| formula | case | method | remark | result |
|---|---|---|---|---|
| α-cristobalite SiO2(101) with a single-silanol density of 4.9 nm⁻² | band of the Si-O stretch of OH bonded to Si (mixed with the bend of OH bonded to Si; motion of the slab's own bonds; 8 modes per cell) at the reacting site before the step O-H* + HfCl4 → O-HfCl3* + HCl, 1.6 nm² surface cell | r²SCAN+rVV10 | not checked against measurements | surface-normal component of the infrared intensity per cell 620 km/mol |
| β-Si3N4(0001) functionalized with NH2 at 6.0/nm² and NH at 6.0/nm² | band of the N-H stretch of NH bonded to Hf and N (one mode per cell) at the reacting site after the step N-HfCl3* + N2H4 → N-HfCl2(NHNH2)* + HCl (earlier: HfCl4 binds at N-H and loses Cl as HCl), 1.5 nm² surface cell | PBEsol | not checked against measurements; the product may have lower forms; rough, from few k-points | in-plane IR intensity per cell (x + y) 4.9 km/mol |
| aminated monoclinic HfO2(001) covered with bridging NH2 (3.8 per nm²) and bridging OH (3.8 per nm²) | band of the bend of OH bonded to two Hf and Mo (the lower in wavenumber of 2 such; 2 modes per cell) at the reacting site after the step N-H* + MoO2Cl2 → N-MoO2Cl* + HCl, 1.1 nm² surface cell | rev-vdW-DF2 | not checked against measurements; the product may have lower forms; less sure, as it couples to atoms that were held | surface-normal component of the infrared intensity per cell 16 km/mol |
| bare silicon (001) surface with a 2×1 reconstruction | band of the bend of SnH bonded to three Si (2 modes per cell) at the reacting site after the step AsH3(g) → AsH2* + H* (at the two atoms of one dimer (bare Si and bare Sn)), 2.4 nm² surface cell | rev-vdW-DF2 | not checked against measurements; the product may have lower forms | surface-normal component of the infrared intensity per cell 0.3 km/mol |
| amorphous InGaZnO4 with 6.9 OH per nm² | band of the antisymmetric C-H stretch of CH3 bonded to C (4 modes per cell) at the reacting site before the step O-H* + O-SiH2(NEt2)* → (O)2SiH2* + HNEt2 (earlier: SiH2(NEt2)2 binds at O-H and loses NEt2 as HNEt2), 1.2 nm² cell | PBEsol | not checked against measurements; one small patch, and a learned potential made the glass | surface-normal component of the infrared intensity per cell 28 km/mol |
| clean Ru(0001) surface | band of the C-H stretch of CH3 bonded to Ru and Si (the higher in wavenumber of 2 such; 2 modes per cell) at the reacting site after the step SiHMe3 → SiMe3* + H*, 1.0 nm² surface cell | PBEsol | not checked against measurements; the product may have lower forms | surface-normal component of the infrared intensity per cell 2.3 km/mol |
| bare hexagonal La2O3(0001) | band of the antisymmetric deformation of CH3 bonded to Si (6 modes per cell) at the reacting site after the step SiMe3(NMe2) → SiMe3* + NMe2*, 1.2 nm² cell | PBEsol | not checked against measurements; the product may have lower forms | surface-normal component of the infrared intensity per cell 13 km/mol |